| crystal | symmetry | method | result |
|---|---|---|---|
| Rb2Na2BaSb2 | R-3m | r2SCAN+rVV10 | average Rb Bader charge 0.68 e; average Na Bader charge 0.77 e; average Ba Bader charge 1.23 e; average Sb Bader charge -2.07 e |
| Ba5InTe6 | C2/m | r2SCAN+rVV10 | average Ba Bader charge 1.40 e; average In Bader charge 0.74 e; average Te Bader charge -1.29 e |
| ZrRu6Al5 | Immm | DFT (r2SCAN) | average Zr Bader charge 1.60 e; average Ru Bader charge -1.88 e; average Al Bader charge 1.94 e |
| La5YIn6 | Immm | DFT (r2SCAN) | average La Bader charge 1.17 e; average Y Bader charge 1.46 e; average In Bader charge -1.22 e |
| AgTi4S8 | C2/m | DFT (r2SCAN) | average Ag Bader charge 0.58 e; average Ti Bader charge 1.83 e; average S Bader charge -0.99 e |
| Na3InS3 | C2/c | r2SCAN+rVV10 | average Na Bader charge 0.85 e; average In Bader charge 1.30 e; average S Bader charge -1.29 e |
| Rb4Np3SbTe8 | R-3m | r2SCAN+rVV10 | average Rb Bader charge 0.78 e; average Np Bader charge 1.68 e; average Sb Bader charge 0.75 e; average Te Bader charge -1.11 e |
| FeTiMoO6 | P42nm | r2SCAN+U | average Fe Bader charge 1.60 e; average Ti Bader charge 2.41 e; average Mo Bader charge 2.92 e; average O Bader charge -1.16 e |
| Fr2SrNb2O7 | C2/m | DFT (r2SCAN) | average Fr Bader charge 0.86 e; average Sr Bader charge 1.65 e; average Nb Bader charge 2.84 e; average O Bader charge -1.29 e |
| TiNb2C3 | C2/m | DFT (r2SCAN) | average Ti Bader charge 1.78 e; average Nb Bader charge 1.86 e; average C Bader charge -1.84 e |
| Zr3GeC | Cmcm | DFT (r2SCAN) | average Zr Bader charge 1.37 e; average Ge Bader charge -1.87 e; average C Bader charge -2.24 e |
| Ca3SbP | Cm | r2SCAN+rVV10 | average Ca Bader charge 1.41 e; average Sb Bader charge -2.09 e; average P Bader charge -2.14 e |